gaseous AlMe2(NH2), name: amidodimethylaluminium | ωB97X-D3(BJ) | zero-point energy correction: 2.646 eV
amorphous ZrO$_{2}$/amorphous SiO$_{2}$ heterostructure, O atom (bonded to 3 Zr at 2.04 to 2.10 Å; 6.1 Å into the amorphous ZrO2 from the interface) in a stack | PBEsol ΔSCF on HSE06 geometries (remark: atoms' shifts narrowly missed their lab check; one small model of the interface) | O 1s binding energy shift relative to the average inside the amorphous ZrO$_{2}$: -0.05 eV | ΔE$_{B}$(O 1s, initial state) relative to the amorphous ZrO$_{2}$ interior mean: -0.04 eV | O 1s binding-energy shift due to final-state effects (reference: average line inside the amorphous ZrO$_{2}$ film): -0.01 eV
OH-terminated a-SiO$_{2}$, 4.1 OH/nm², etch step (*O)3Si(OH) + HF(g) + NH3(g) → (*O)2SiF(OH) + *OH + NH3(g) (HF breaking the Si-O back bond, with NH3 as the proton's relay), Si site with initial Si–O bond lengths of 1.60, 1.63, 1.64 and 1.64 Å, cell area 1.45 nm² | transition-state theory on ωB97M-V//r2SCAN+rVV10 with a CCSD(T) cluster correction (remark: r2SCAN+rVV10 missed its lab check on barriers; a higher saddle may lie on the way; one patch of a glass that a learned potential made; one site of one small amorphous model; the products lie above the transition state; the saddle covers only a later part of the step; the surface is metastable, as it has a lower form) | log10(k/s⁻¹) from the adsorbed state at 25 °C: -0.6 | log10(k/s⁻¹) from the adsorbed state at 250 °C: 5.1 | log10(k/s⁻¹) from the adsorbed state at 600 °C: 8.1
monoclinic hafnium oxide (space group P2$_{1}$/c, #14), substitutional Ni on the Hf site (Ni$_\text{Hf}$), net charge 0, spin quantum number 1, approx. C1 local symmetry | r2SCAN on HSE06 geometries (remark: the ground state is unsure) | total hafnium spin population: -0.02 electrons | total nickel spin population: 0.97 electrons | total oxygen spin population: 1.04 electrons
a single Ir adatom on Cu(100) under 1.5% of biaxial compression | r2SCAN+rVV10 | nearest-neighbour distance to Cu at the preferred adsorption site: 2.39 angstrom | perpendicular height over the clean surface's highest atom, in the most favorable site: 1.61 angstrom | Bader charge at the lowest-energy site: -0.50 e | absolute Hirshfeld spin moment of the adatom at its most stable site: 0.60 Bohr magnetons
the gas-phase dissociative ionization e⁻ + RuH2Cl2 → RuHCl2⁺ + H + 2 e⁻ | PBE0-D3(BJ)//ωB97X-D3(BJ) (remark: not checked against measurements) | 0 K thermochemical limit for the reaction: 11.99 eV
hydrogenated amorphous silicon carbide (SiC:H) with 42% H (modelled as Si40C44H60), reaction Si-C + NH3 → Si-NH2 + H-C of one molecule with one Si-C bond, at one 1.91 Å bond picked for a low transition state and for a low product, with the attacked Si bonded to 1 H and 3 C, and the leaving C to 1 H and 3 Si at angles of 101°, 103° and 131° to the bond, in the product | r2SCAN+rVV10 (remark: the glass is a bond-switching model) | Bader charge on Si at the site of attack: 2.83 e | q$_{Bader}$(leaving C): -1.42 e | partial charge (Bader) on the molecule's N: -1.62 e | net atomic charge of the transferred H from Bader analysis: 0.00 e
the aqueous equilibrium [Pt(H2O)4]²⁺ + C3H4N2 ⇌ [Pt(C3H4N2)(H2O)3]²⁺ + H2O, ligand, in any protonation state: imidazole | DLPNO-CCSD(T)/CBS//B3LYP-D4 plus ωB97M-V/SMD solvation with no outer waters (remark: the same calculation in ωB97M-V/SMD missed its lab check; the method's mean absolute error on like measurements is 9.5 log units) | log K for binding at 25 °C: 16.6